Calculated properties

Crystal; Symmetry; System; Functional; Mean initial-state estimate of the C 1s binding energy [eV]; Range of the initial-state estimates of C 1s over the sites [eV]
Zn2H4C(CO3)2; Cm; element: C; r2SCAN, initial state alone; 283.71; 6.05